Simulation summary

Calculations on the etch step (*Ge)SiHF2 → *GeF + SiHF(g) (SiHF leaving) on Ge(111), with one H on each top Ge atom (1.25 nm² cell) with r2SCAN+rVV10 (remark: the saddle covers only part of the step; the saddle may be that of another motion) yield a Ge-F distance at the transition state (a bond that the reaction forms) of 1.91 Å, a silicon–fluorine separation in the transition state for the bond that breaks of 1.91 Å and a silicon–germanium separation in the transition state for the bond that breaks of 3.54 Å.